DFT results

We ran PBE+D3(BJ) on a La-for-Hf substitution (site 2 of 2) in Hf2ZrTaSe8 (space group P2/m) (site fraction 1/4) and found that its cell parameter a is 6.460 Å, its cell length b is 3.724 Å, its lattice constant c is 12.04 Å, its ⟨dNN⟩ (dopant site, 6-fold coordination) is 2.863 Å and its relative change in volume per atom is 3.851 %.